DFT results

Ti4NbC4 in C2/m / r2SCAN meta-GGA / electrical resistivity due to phonon scattering at 300 K in the direction of highest conductivity, calculated with r²SCAN: 16.93 μΩ-cm / ratio of the largest to the smallest principal resistivity calculated with r2SCAN: 1.86 / Ziman resistivity ρ_e-ph at T = 77 K (r²SCAN): 1.05 μΩ-cm / temperature coefficient of the phonon-limited resistivity at 300 K: 0.498 % per K / Drude momentum relaxation time at T = 300 K calculated with r²SCAN: 22.9 fs / unscreened plasma frequency ω_p from the r²SCAN functional: 3.24 eV
LaCuSi in P63/mmc / r2SCAN meta-GGA / electrical resistivity due to phonon scattering at 300 K in the direction of highest conductivity, calculated with r²SCAN: 37.17 μΩ-cm
Nb6GaC4 in Cmcm / r2SCAN meta-GGA / electrical resistivity due to phonon scattering at 300 K in the direction of highest conductivity, calculated with r²SCAN: 46.71 μΩ-cm
Y3Zr2N4 in C2/m / r2SCAN meta-GGA / electrical resistivity due to phonon scattering at 300 K in the direction of highest conductivity, calculated with r²SCAN: 31.27 μΩ-cm / ratio of the largest to the smallest principal resistivity calculated with r2SCAN: 1.30 / Ziman resistivity ρ_e-ph at T = 77 K (r²SCAN): 2.82 μΩ-cm / temperature coefficient of the phonon-limited resistivity at 300 K in r2SCAN: 0.434 % per K / Drude momentum relaxation time at T = 300 K calculated with r²SCAN: 9.3 fs / unscreened plasma frequency ω_p from the r²SCAN functional: 3.93 eV
Zr4BN in Imma / r2SCAN meta-GGA / electrical resistivity due to phonon scattering at 300 K in the direction of highest conductivity, calculated with r²SCAN: 27.34 μΩ-cm
Zr2Zn in I4/mmm / r2SCAN meta-GGA / electrical resistivity due to phonon scattering at 300 K in the direction of highest conductivity, calculated with r²SCAN: 45.86 μΩ-cm / ratio of the largest to the smallest principal resistivity calculated with r2SCAN: 1.59 / Ziman resistivity ρ_e-ph at T = 77 K (r²SCAN): 9.69 μΩ-cm / temperature coefficient of the phonon-limited resistivity at 300 K in r2SCAN: 0.352 % per K / Drude momentum relaxation time at T = 300 K calculated with r²SCAN: 5.6 fs / unscreened plasma frequency ω_p from the r²SCAN functional: 4.07 eV
Pr2Ni3Ge5 in Ibam / r2SCAN meta-GGA / electrical resistivity due to phonon scattering at 300 K in the direction of highest conductivity, calculated with r²SCAN: 23.29 μΩ-cm
Y2MgAg3 in P-3m1 / r2SCAN meta-GGA / electrical resistivity due to phonon scattering at 300 K in the direction of highest conductivity, calculated with r²SCAN: 49.85 μΩ-cm
Sc4ZrN4 in I4/m / r2SCAN meta-GGA / electrical resistivity due to phonon scattering at 300 K in the direction of highest conductivity, calculated with r²SCAN: 23.52 μΩ-cm
La3In4Ge in I4/mcm / r2SCAN meta-GGA / electrical resistivity due to phonon scattering at 300 K in the direction of highest conductivity, calculated with r²SCAN: 159.90 μΩ-cm / ratio of the largest to the smallest principal resistivity calculated with r2SCAN: 1.02 / Ziman resistivity ρ_e-ph at T = 77 K (r²SCAN): 34.33 μΩ-cm / temperature coefficient of the phonon-limited resistivity at 300 K in r2SCAN: 0.343 % per K / Drude momentum relaxation time at T = 300 K calculated with r²SCAN: 6.2 fs / unscreened plasma frequency ω_p from the r²SCAN functional: 2.22 eV
Nb3Te2 in I4/mmm / r2SCAN meta-GGA / electrical resistivity due to phonon scattering at 300 K in the direction of highest conductivity, calculated with r²SCAN: 24.40 μΩ-cm / ratio of the largest to the smallest principal resistivity calculated with r2SCAN: 15.70 / Ziman resistivity ρ_e-ph at T = 77 K (r²SCAN): 5.85 μΩ-cm / temperature coefficient of the phonon-limited resistivity at 300 K in r2SCAN: 0.358 % per K / Drude momentum relaxation time at T = 300 K calculated with r²SCAN: 8.2 fs / unscreened plasma frequency ω_p from the r²SCAN functional: 4.10 eV
Zr2AlN MAX phase / r2SCAN meta-GGA / electrical resistivity due to phonon scattering at 300 K in the direction of highest conductivity, calculated with r²SCAN: 22.32 μΩ-cm
Sr2Pt2Cu in Immm / r2SCAN meta-GGA / electrical resistivity due to phonon scattering at 300 K in the direction of highest conductivity, calculated with r²SCAN: 8.63 μΩ-cm / ratio of the largest to the smallest principal resistivity calculated with r2SCAN: 2.53 / Ziman resistivity ρ_e-ph at T = 77 K (r²SCAN): 2.68 μΩ-cm / temperature coefficient of the phonon-limited resistivity at 300 K in r2SCAN: 0.344 % per K / Drude momentum relaxation time at T = 300 K calculated with r²SCAN: 22.0 fs / unscreened plasma frequency ω_p from the r²SCAN functional: 4.17 eV